Simulation summary

PBEsol ΔSCF on HSE06 geometries predicts that a Si atom (bonded to 1 N at 1.80 Å and 3 Si at 2.29 to 2.45 Å; 1.0 Å from the defect's centre; 1.3 Å into the amorphous Si4O5N2 from the interface) at an N vacancy (charge -1; 1.6 Å into the amorphous Si4O5N2 from the interface) in a stack of Si4O5N2-covered Si(001) (remark: atoms' shifts narrowly missed their lab check; one small model of the interface; the frozen core made Si's shifts 12% too large in test molecules; includes this model's interface dipole) has a screening contribution to the Si 2p binding-energy shift with respect to the average inside the silicon without the defect of 0.46 eV.